| crystal | symmetry | functional | surface energy [J/m^2] |
|---|---|---|---|
| Li<sub>3</sub>Sb(OH)<sub>6</sub>F<sub>2</sub>(02-21) slab | No. 166 | r2SCAN+rVV10 | 0.6 |